Relaxed structures from a DFT study of Al(CH3CH(CH2)CH3)3 adsorbed on Al-terminated θ-CuAl2(001) precovered with 5.5 I per nm²

They can include metastable forms and reference structures, such as a clean host or a free molecule. Learned potentials proposed many of the starting structures, and made any amorphous part.

A slab (Al81C12Cu30H27I10), relaxed in rev-vdW-DF2 with the first 60 atoms held:
160
Lattice="13.5152 0 0 0 13.5152 0 0 0 27.5" pbc="T T F"
Al 2.275 0.068 6
Al 5.474 0.428 6
Al 13.447 2.275 6
Al 3.131 2.635 6
Al 7.681 2.771 6
Al 10.88 3.131 6
Al 5.338 4.978 6
Al 8.537 5.338 6
Al 13.087 5.474 6
Al 2.771 5.834 6
Al 10.744 7.681 6
Al 0.428 8.041 6
Al 4.978 8.177 6
Al 8.177 8.537 6
Al 2.635 10.384 6
Al 5.834 10.744 6
Al 10.384 10.88 6
Al 0.068 11.24 6
Al 8.041 13.087 6
Al 11.24 13.447 6
Cu 0 0 7.218
Cu 9.461 1.352 7.218
Cu 5.406 2.703 7.218
Cu 1.352 4.055 7.218
Cu 10.812 5.406 7.218
Cu 6.758 6.758 7.218
Cu 2.703 8.109 7.218
Cu 12.164 9.461 7.218
Cu 8.109 10.812 7.218
Cu 4.055 12.164 7.218
Al 3.987 0.924 8.435
Al 7.186 1.284 8.435
Al 11.736 1.42 8.435
Al 1.42 1.779 8.435
Al 9.393 3.627 8.435
Al 12.592 3.987 8.435
Al 3.627 4.122 8.435
Al 6.826 4.482 8.435
Al 1.284 6.33 8.435
Al 4.482 6.69 8.435
Al 9.033 6.826 8.435
Al 12.232 7.186 8.435
Al 6.69 9.033 8.435
Al 9.888 9.393 8.435
Al 0.924 9.529 8.435
Al 4.122 9.888 8.435
Al 12.096 11.736 8.435
Al 1.779 12.096 8.435
Al 6.33 12.232 8.435
Al 9.529 12.592 8.435
Cu 0 0 9.653
Cu 9.461 1.352 9.653
Cu 5.406 2.703 9.653
Cu 1.352 4.055 9.653
Cu 10.812 5.406 9.653
Cu 6.758 6.758 9.653
Cu 2.703 8.109 9.653
Cu 12.164 9.461 9.653
Cu 8.109 10.812 9.653
Cu 4.055 12.164 9.653
Al 5.465 0.428 10.747
Al 8.506 5.273 10.712
Al 13.114 5.546 10.702
Al 0.174 11.203 10.697
Al 13.375 2.322 10.783
Al 5.326 4.994 10.829
Al 4.974 8.214 10.775
Al 10.409 10.924 10.801
Al 7.949 13.117 10.764
Al 11.232 13.39 10.808
Al 2.327 0.077 10.861
Al 3.175 2.627 10.863
Al 7.666 2.744 10.902
Al 10.857 3.164 10.905
Al 2.774 5.846 10.865
Al 10.725 7.657 10.881
Al 0.427 8.057 10.917
Al 8.182 8.522 10.858
Al 2.698 10.345 10.917
Al 5.832 10.755 10.859
Cu 0.028 0.008 12.103
Cu 9.473 1.357 12.115
Cu 1.395 4.04 12.08
Cu 10.797 5.407 12.15
Cu 6.735 6.779 12.055
Cu 12.148 9.428 12.098
Cu 8.087 10.809 12.101
Cu 5.442 2.744 12.192
Cu 2.651 8.113 12.206
Cu 4.091 12.101 12.181
Al 1.504 1.77 12.944
Al 11.773 1.458 12.966
Al 9.865 9.364 12.958
Al 1.749 11.915 13.044
Al 9.424 12.611 13.037
Al 3.658 4.281 13.117
Al 6.501 9.063 13.055
Al 9.162 3.629 13.167
Al 12.793 4.458 13.191
Al 8.819 6.343 13.212
Al 4.541 6.819 13.18
Al 12.357 7.165 13.177
Al 12.53 11.577 13.165
Al 4.577 0.714 13.277
Al 7.252 1.244 13.292
Al 6.595 4.656 13.395
Al 1.421 6.23 13.354
Al 0.84 9.404 13.437
Al 6.385 12.119 13.392
Al 3.998 9.862 13.467
I 9.118 8.126 15.248
I 2.822 1.198 15.294
I 12.29 2.804 15.301
I 10.944 12.149 15.295
I 8.206 2.191 15.639
I 13.102 8.443 15.685
I 2.11 5.386 15.777
I 5.986 5.619 15.87
I 3.186 10.106 15.935
I 6.84 11.66 15.915
H 9.168 4.944 17.074
H 5.335 2.662 17.213
H 11.696 5.309 17.41
H 9.02 6.519 17.847
H 7.344 8.156 17.881
H 5.619 8.58 17.961
C 8.997 5.432 18.056
H 6 0.489 18.24
H 4.226 0.624 18.177
H 10.478 3.081 18.18
C 5.277 2.552 18.315
H 11.413 6.792 18.348
H 3.113 2.87 18.376
C 11.489 5.696 18.424
H 4.062 4.369 18.498
C 6.564 8.592 18.527
C 5.138 1.056 18.623
H 7.416 2.472 18.622
Al 7.13 5.019 18.653
H 6.833 9.645 18.709
C 4.035 3.309 18.792
C 6.573 3.122 18.922
C 10.19 5.09 18.97
H 12.358 5.458 19.06
H 5.002 6.372 19.107
C 10.345 3.577 19.157
H 9.461 3.129 19.634
C 5.992 6.362 19.601
H 5.085 0.893 19.712
H 11.222 3.338 19.778
C 6.447 7.812 19.837
H 3.957 3.27 19.892
H 6.505 3.006 20.026
H 10.016 5.535 19.969
H 8.588 7.441 20.049
H 5.676 8.323 20.447
H 5.798 5.881 20.583
C 7.757 7.877 20.627
H 8.03 8.917 20.866
H 7.68 7.323 21.575
